{"formula": "Y,Ce-codoped t-HfO2 (P42/nmc) with 6.25% Y and 3.12% Ce on the cation sublattice and 1.56% of O sites vacant for charge compensation", "case": "fully relaxed, single Hf29Y2CeO63 SQS", "xc": "r2SCAN+rVV10", "remark": "the tetragonal cell is distorted, and is tetragonal only on average", "mean bond length of O [Å]": 2.149}